Simulation summary

Q: What does r2SCAN ΔSCF on r2SCAN+rVV10 geometries give for an O atom (bonded to Si and Cl of the surface) of reacted atomic O (turned into ClO (with Cl from the slab, on Si)) on α-cristobalite SiO2(101) with 4.9 Cl per nm² (coverage 0.61 per nm²) (remark: not checked against measurements; other products may be lower)?
A: The O 1s initial-state shift vs. O bound to 2 H in H₂O(g) is 2.22 eV.